Computed values

Al2O3 on Al0.25Ga0.75N(0001), added F atom (bonded to 1 Ga at 1.83 Å and 1 Al at 1.96 Å with an angle of 136°; 0.7 Å into the amorphous Al2O3 from the interface at the Ga face (0001) of Al0.25Ga0.75N) at a Ga dangling bond (backed by three N) with added F (charge 0; 0.2 Å into the Al0.25Ga0.75N from the interface at the Ga face (0001) of Al0.25Ga0.75N) in a stack by HSE06 ΔSCF (remark: atoms' shifts narrowly missed their lab check; one small model of the interface; the glass has partly ordered) -> F 1s BE referenced to the Al0.25Ga0.75N VBM (calibrated to a single experimental peak) 683.16 eV
fluorinated monoclinic HfO2(-111), with 18.3 F per nm², surface F atom (bonded to Hf; 0.5 Å below the adsorbate-free surface's top heavy atom) beside intact adsorbed CF3COOH, coverage 0.76 per nm² by r2SCAN ΔSCF on r2SCAN+rVV10 geometries (remark: its lab check passed, but had no case like this; the surface is metastable, as it has a lower form; a bond of the surface opens) -> F 1s core-level binding energy (CLBE, from the surface's pre-adsorption vacuum level, aligned to one measured peak) 691.15 eV
bare Cu(111) surface, F atom (bonded to Si; one of 2 alike) of intact adsorbed SiF2, at a coverage of 1.14/nm² by r2SCAN ΔSCF on r2SCAN+rVV10 geometries (remark: its lab check passed, but had no case like this) -> E_B(F 1s) (E_F = 0, calibrated to one experimental line) 685.52 eV
AlN(0001) with 3/4 ML of F (1 ML = one per top-layer Al atom), F atom (bonded to W; F-W 1.80 Å; one of 3 alike) of intact adsorbed WF6, at a coverage of 1.00/nm² by r2SCAN ΔSCF on r2SCAN+rVV10 geometries (remark: its lab check passed, but had no case like this; the slab has an unscreened polarization field; the slab's own field lowers the top's lines by roughly 0.55 eV against the substrate's; a bond of the surface opens; less sure, as electrons probably drifted into a level that the hole pulls down) -> F 1s core-level binding energy (CLBE, from the surface's pre-adsorption vacuum level, aligned to one measured peak) 693.29 eV
Ru(0001), with a quarter layer of O in hcp hollows (2×2), F atom (bonded to C) of intact adsorbed CF2, coverage 0.99 per nm² by r2SCAN ΔSCF on r2SCAN+rVV10 geometries (remark: its lab check passed, but had no case like this; at best metastable, as a reacted form is lower) -> E_B(F 1s) (E_F = 0, calibrated to one experimental line) 685.85 eV
surface-hydroxylated m-ZrO2(-111) (4.5 OH_br/nm²), F atom (bonded to C, and to Zr of the surface) of intact adsorbed octafluorocyclobutane, at a coverage of 0.75/nm² by HSE06 ΔSCF on r2SCAN+rVV10 geometries (remark: its lab check passed, but had no case like this) -> F 1s core-level binding energy (CLBE, from the surface's pre-adsorption vacuum level, aligned to one measured peak) 694.00 eV
(2×1)-reconstructed Si(100) surface with each dimer atom capped by one Cl, F atom (in F5Ta; bonded to Ta; F-Ta 1.83 Å) of reacted TaF5 (turned into ClF5Ta (with Cl from the slab, on Si)), at a coverage of 0.85/nm² by HSE06 ΔSCF on r2SCAN+rVV10 geometries (remark: its lab check passed, but had no case like this; other products may be lower) -> F 1s core-level binding energy (CLBE, from the surface's pre-adsorption vacuum level, aligned to one measured peak) 691.91 eV
bare anatase TiO2(101), F atom (bonded to C, and to Ti of the surface) of intact adsorbed octafluorocyclobutane, coverage 0.86 per nm² by HSE06 ΔSCF on r2SCAN+rVV10 geometries (remark: its lab check passed, but had no case like this) -> F 1s core-level binding energy (CLBE, from the surface's pre-adsorption vacuum level, aligned to one measured peak) 694.11 eV
fluorinated wurtzite ZnO(10-10), with 11.9 F per nm², F atom (in F6W; bonded to W, and to Zn of the surface; one of 3 alike) of reacted WF6 (split into F5W (on O and Zn) and F (on Zn)), coverage 0.75 per nm² by PBEsol ΔSCF on r2SCAN+rVV10 geometries (remark: its lab check passed, but had no case like this; the surface is metastable, as it has a lower form; other products may be lower) -> F 1s core-level binding energy (CLBE, from the surface's pre-adsorption vacuum level, aligned to one measured peak) 691.84 eV
bare β-Si3N4(0001), F atom (in C2F2; bonded to C; F-C 1.34 Å) of reacted hexafluorobutadiene (split into C2F3 (on N and Si), C2F2 (on N and Si) and F (on Si)), coverage 0.67 per nm² by HSE06 ΔSCF on r2SCAN+rVV10 geometries (remark: its lab check passed, but had no case like this; the surface is metastable, as it has a lower form; other products may be lower) -> F 1s core-level binding energy (CLBE, from the surface's pre-adsorption vacuum level, aligned to one measured peak) 692.41 eV
SiO2 on the polar planes of GaN, added F atom (bonded to 2 Ga at 1.93 to 1.95 Å with an angle of 145°; 0.2 Å into the GaN from the interface at the Ga face (0001) of GaN) at an N vacancy with added F (charge 0; 0.2 Å into the GaN from the interface at the Ga face (0001) of GaN) in a stack by HSE06 ΔSCF (remark: atoms' shifts narrowly missed their lab check; one small model of the interface) -> F 1s BE referenced to the GaN VBM (calibrated to a single experimental peak) 683.32 eV